Computed values

When a neutral tantalum-on-cobalt antisite defect (Ta_Co) (site 1 of 4) in TaNb2MoCo12 (space group I4mm, No. 107) (32-atom supercell) is calculated with DFT-PBEsol, the density of states within about 0.4 eV of the Fermi level is 0.939 states/eV per atom.

When LaPd3Ni2 (space group P6/mmm) is calculated with DFT-r2SCAN, the lattice constant a is 5.336 Å, the lattice constant c is 4.069 Å, the density is 9.525 g/cm³, the mean distance to the nearest neighbour is 2.640 Å and the mean distance from Pd to its 8 nearest neighbours is 2.610 Å.

When Au5Ag6Sn (space group Immm, No. 71) is calculated with DFT-HSE06, the computed band gap is 0.00 eV.

We ran DFT-HSE06 on the (11-20) InAlSbAs surface (space group P3m1, No. 156) (8.6 Å thin film) and found that its computed smallest direct gap is 1.798 eV.